First-principles data

PBEsol gives the band of the rock of CH3 bonded to Si (the 3rd highest in wavenumber of 3 such; one mode per cell) at the reacting site after the step O-H* + SiMe3(NMe2) → O-SiMe3* + HNMe2 on OH-terminated monoclinic HfO$_2$(001) (7.6 bridging OH nm⁻²) (1.1 nm² surface cell) (remark: such values missed their lab check in r2SCAN+rVV10; the product may have lower forms) a harmonic vibrational wavenumber ν̃ of 642 1/cm.